Simulation summary

compound & space group & system & functional & remark & isolated-step energy per unit length (extrapolated from terrace widths of 4.6 to 15.5 Å) [meV/Å] \\
\hline
W (tungsten) & Im-3m, No. 229 & [0-11]-oriented step edge, as found on vicinal surfaces inclined toward (100), on the (211) face, 1 ML high, unreconstructed & PBEsol & the same calculation in r2SCAN+rVV10 missed its lab check; depends on the convention for the terraces' area, here their perpendicular projection & 150.5 \\